Computed values

At the r²SCAN level, ZnO (P63mc) (wurtzite structure, in biaxial tension in (0001), equal strains in the plane, free along its normal) shows an out-of-plane strain at 6.5% biaxial strain of -9.2 %, an out-of-plane strain at 7% biaxial strain of -15.7 % and an out-of-plane strain at 8% biaxial strain of -16.7 %.
According to r²SCAN, NbN (niobium mononitride) (Fm-3m) ((110) biaxial tension, equal in-plane strains, zero out-of-plane normal stress) (remark: in r2SCAN the structure is unstable, or nearly so, even before it's strained) has an out-of-plane strain at 0.8% biaxial strain of -0.8 %, an out-of-plane strain at 2% biaxial strain of -1.8 %, an out-of-plane strain at 4% biaxial strain of -3.4 %, an out-of-plane strain at 6% biaxial strain of -5.2 %, an out-of-plane strain at 7% biaxial strain of -6.1 % and an out-of-plane strain at 7.5% biaxial strain of -6.7 %.
According to r2SCAN+rVV10, WS2 (tungsten disulphide) (P6_3/mmc) (2H structure, (0001)[2-1-10] shear strain applied, other strain components free to relax) has an ε⊥ (normal to the slip plane) at shear strain γ = 1.4% of 0.0 %, an ε⊥ (normal to the slip plane) at shear strain γ = 3.5% of 0.3 %, an ε⊥ (normal to the slip plane) at shear strain γ = 5.2% of 0.6 %, an ε⊥ (normal to the slip plane) at shear strain γ = 6.1% of 0.8 %, an ε⊥ (normal to the slip plane) at shear strain γ = 7% of 1.0 % and an ε⊥ (normal to the slip plane) at shear strain γ = 7.9% of 1.2 %.
At the r²SCAN level, ordered Bi-for-N substitution (1 per 8 N sites) in AlN (aluminum nitride) (P6_3mc) (WZ structure, P3m1 Al8N7Bi cell, charge state q = 0, (10-10)[-12-10] shear loading, other σij = 0) shows an ε⊥ (normal to the slip plane) at shear strain γ = 15.5% of 2.2 % and an ε⊥ (normal to the slip plane) at shear strain γ = 17.5% of 2.6 %.
According to r²SCAN, ZnS (F-43m) (in shear on (111) along [11-2], other stresses relaxed) has an ε⊥ (normal to the slip plane) at shear strain γ = 42% of -2.5 %, an ε⊥ (normal to the slip plane) at shear strain γ = 45.5% of -2.7 %, an ε⊥ (normal to the slip plane) at shear strain γ = 49% of -3.0 %, an ε⊥ (normal to the slip plane) at shear strain γ = 52.5% of -3.2 %, an ε⊥ (normal to the slip plane) at shear strain γ = 56% of -3.4 % and an ε⊥ (normal to the slip plane) at shear strain γ = 59.5% of -3.7 %.
At the r²SCAN level, InAs (indium(III) arsenide) (F-43m) (under (001)[100] shear, all other stress components relaxed) (remark: past the peak, where the crystal may have given way) shows an ε⊥ (normal to the slip plane) at shear strain γ = 31.5% of 11.5 %.
At the r²SCAN level, GaN (gallium(III) nitride) (F-43m) (under (111)[11-2] shear, all other stress components relaxed) shows an ε⊥ (normal to the slip plane) at shear strain γ = 1.4% of 0.0 %, an ε⊥ (normal to the slip plane) at shear strain γ = 3.5% of 0.0 %, an ε⊥ (normal to the slip plane) at shear strain γ = 7% of 0.0 %, an ε⊥ (normal to the slip plane) at shear strain γ = 10.5% of -0.1 %, an ε⊥ (normal to the slip plane) at shear strain γ = 14% of -0.2 % and an ε⊥ (normal to the slip plane) at shear strain γ = 17.5% of -0.4 %.
According to r²SCAN, ordered Si-for-Ge substitution (1 per 16 Ge sites) in Ge (germanium) (Fd-3m) (charge-neutral Ge15Si cell with F-43m symmetry, sheared on the (111) plane in the [11-2] direction, remaining stresses relaxed to zero) has an ε⊥ (normal to the slip plane) at shear strain γ = 21% of 0.3 %, an ε⊥ (normal to the slip plane) at shear strain γ = 24.5% of 0.3 %, an ε⊥ (normal to the slip plane) at shear strain γ = 28% of 0.2 %, an ε⊥ (normal to the slip plane) at shear strain γ = 31.5% of 0.1 % and an ε⊥ (normal to the slip plane) at shear strain γ = 35% of -0.2 %.
At the r²SCAN level, MgAl2O4 (magnesium aluminum oxide) (Fd-3m) (spinel, (111)[-1-12] shear, all other stress components relaxed) (remark: past the first instability in r2SCAN) shows an ε⊥ (normal to the slip plane) at shear strain γ = 24.5% of 2.2 %, an ε⊥ (normal to the slip plane) at shear strain γ = 28% of 3.0 %, an ε⊥ (normal to the slip plane) at shear strain γ = 31.5% of 3.8 % and an ε⊥ (normal to the slip plane) at shear strain γ = 35% of 4.6 %.
According to r²SCAN, IrSi (iridium monosilicide) (Pnma) (MnP-type cell with c > a > b, [010] shear loading on (100), otherwise stress-free) has an ε⊥ (normal to the slip plane) at shear strain γ = 17.5% of 0.4 %.
According to PBEsol, Ni (Fm-3m) (in shear on (110) along [001], other stresses relaxed) (remark: past the first instability in PBEsol) has an ε⊥ (normal to the slip plane) at shear strain γ = 17.5% of 0.1 %, an ε⊥ (normal to the slip plane) at shear strain γ = 21% of 0.2 %, an ε⊥ (normal to the slip plane) at shear strain γ = 24.5% of 0.3 %, an ε⊥ (normal to the slip plane) at shear strain γ = 28% of 0.2 %, an ε⊥ (normal to the slip plane) at shear strain γ = 30% of -0.3 % and an ε⊥ (normal to the slip plane) at shear strain γ = 31.5% of -0.8 %.
According to r²SCAN, RuSi (ruthenium monosilicide) (Pm-3m) ((110) biaxial tension, equal in-plane strains, zero out-of-plane normal stress) (remark: run without spin, though a magnetic state lies lower at the highest stress; past the first instability in r2SCAN) has an out-of-plane strain at 6% biaxial strain of -4.9 %, an out-of-plane strain at 8% biaxial strain of -6.5 %, an out-of-plane strain at 10% biaxial strain of -8.2 %, an out-of-plane strain at 12% biaxial strain of -10.0 % and an out-of-plane strain at 14% biaxial strain of -12.0 %.
According to PBEsol, Ni3Al (trinickel aluminide) (Pm-3m) (L1₂ structure, shear on (111) along [1-10], all other stresses relaxed) has an ε⊥ (normal to the slip plane) at shear strain γ = 17.5% of 0.3 %, an ε⊥ (normal to the slip plane) at shear strain γ = 19.2% of 0.3 % and an ε⊥ (normal to the slip plane) at shear strain γ = 21% of 0.3 %.
According to r²SCAN, ordered Ge-for-In substitution (1 per 8 In sites) in InP (indium(III) phosphide) (F-43m) (charge-neutral In7GeP8 cell with F-43m symmetry, sheared on the (111) plane in the [11-2] direction, remaining stresses relaxed to zero) has an ε⊥ (normal to the slip plane) at shear strain γ = 1.4% of 0.0 %, an ε⊥ (normal to the slip plane) at shear strain γ = 3.5% of 0.0 %, an ε⊥ (normal to the slip plane) at shear strain γ = 7% of 0.1 %, an ε⊥ (normal to the slip plane) at shear strain γ = 10.5% of 0.3 %, an ε⊥ (normal to the slip plane) at shear strain γ = 14% of 0.4 % and an ε⊥ (normal to the slip plane) at shear strain γ = 17.5% of 0.3 %.
According to r²SCAN, CaO (quicklime) (Fm-3m) (under (111)[11-2] shear, all other stress components relaxed) has an ε⊥ (normal to the slip plane) at shear strain γ = 1.4% of 0.0 %, an ε⊥ (normal to the slip plane) at shear strain γ = 3.5% of 0.1 %, an ε⊥ (normal to the slip plane) at shear strain γ = 7% of 0.5 %, an ε⊥ (normal to the slip plane) at shear strain γ = 10.5% of 1.1 %, an ε⊥ (normal to the slip plane) at shear strain γ = 14% of 1.8 % and an ε⊥ (normal to the slip plane) at shear strain γ = 17.5% of 2.8 %.